DFT results

crystal, symmetry, observed, theory, formation enthalpy [eV atom⁻¹]
BiSnF5, Cc, -, r2SCAN+rVV10, -2.53
CaIrO3F, P21/c, -, r2SCAN, -2.02
low-cristobalite GaPO4, -, "GaPO4 (trigonal, P3121): formation enthalpy = -1413 kJ/mol", r2SCAN, -2.31
NbOF, R-3, -, r2SCAN, -2.77